Calculated properties

rhombohedral Ba₂PtAl₂ (112̄0) (R3̄m), slab thickness = 6.4 Å by DFT (LDA) → workfunction 1.93 eV
Ti₂Pt, slab cut parallel to the (100) plane, about 8 Å thick, with silver in place of the outermost platinum by DFT-PBEsol → workfunction 3.73 eV
monoclinic Pd₅Ge (110) (C2/m), slab thickness = 4.4 Å by SOGGA → workfunction 5.08 eV
L12 ScRh₃ (311), slab thickness = 7.0 Å by r2SCAN+rVV10 → workfunction 4.20 eV
orthorhombic SrPtIn₄ (110) (Cmcm), slab thickness = 13.2 Å by DFT-HSE06 → workfunction 3.52 eV
VSn2Se6 (R-3), sheet, 1 layer by rev-vdW-DF2 → workfunction 6.01 eV
Ti2Rh6B (Fm-3m), (111) surface, 13.5 Å film by BLYP → workfunction 4.61 eV
tetragonal Ti₅ZnGa₂ (100) (I4/mmm), slab thickness = 4.0 Å by DFT-PBEsol → workfunction 3.97 eV
TaCo4Al5 (P4/mmm), (110) surface, 8.0 Å film by DFT-r2SCAN → workfunction 4.70 eV
tetragonal SrIrGe₃ (100) (I4mm), slab thickness = 8.9 Å by DFT-HSE06 → workfunction 3.98 eV
tetragonal MgGa₂Al₂ (100) (I4/mmm), slab thickness = 6.2 Å by r2SCAN+SOC (remark: doubtful) → workfunction 4.45 eV
FeCoNi, slab cut parallel to the (001) plane, ≈11-Å-thick layer, indices in the ordered crystal's lattice basis by DFT-PBEsol → workfunction 4.28 eV
trigonal Pt₇Pd₂ (0001) (P3̄1m), slab thickness = 13.5 Å by DFT-PBEsol → workfunction 5.82 eV
monoclinic Ba₂Mg₆In (100) (C2/m), slab thickness = 10.6 Å by r2SCAN+D3(BJ) → workfunction 2.73 eV
orthorhombic Au₃In₅Sb (100) (Imm2), slab thickness = 9.3 Å by GAM → workfunction 4.10 eV
orthorhombic Au₅Cu₆Zn (001) (Immm), slab thickness = 11.8 Å by vdW-DF2 → workfunction 5.16 eV
tetragonal TiAu₃Zn₂ (110) (P4/mmm), slab thickness = 6.5 Å by DFT-PBEsol → workfunction 4.62 eV
Ta6Al7 (R-3m), (10-11) surface, 4.4 Å film by DFT-PBEsol → workfunction 4.19 eV
monoclinic Hf₂Mo₂C₃ (001) (C2/m), slab thickness = 5.2 Å by DFT-r2SCAN → workfunction 4.15 eV
tetragonal Y₄HfRh₅ (110) (P4/mmm), slab thickness = 4.7 Å by r2SCAN+D3(BJ) → workfunction 3.39 eV
tetragonal AlB₂P₂As (100) (I4̄m2), slab thickness = 8.6 Å by DFT-r2SCAN → workfunction 4.94 eV
monoclinic Hf₂NbVN₄ (010) (Cm), slab thickness = 7.8 Å by r2SCAN+rVV10 → workfunction 3.65 eV
monoclinic IrNiSe₄ (C2/m), two-dimensional crystal, 1 ML by r2SCAN-L → workfunction 5.27 eV
YZnSn2 (P4/nmm), (100) surface, 8.6 Å film by DFT-PBEsol → workfunction 3.90 eV